Computed values

We ran PBEsol + Landauer transport on the asymmetric 48.2° grain boundary (5 -7 1)/(-1 -1 1) (Σ15) in fcc Rh (remark: the same calculation in r2SCAN missed its lab check; a lower structure may exist) and found that its Sharvin-corrected specific resistance is 0.439 fΩ m², its mean electron reflection probability for incidence from the (5 -7 1) grain is 51.0 %, its mean electron reflection probability for incidence from the (-1 -1 1) grain is 48.5 % and its Landauer conductance divided by cross-sectional area is 1.134 ×10¹⁵ S/m².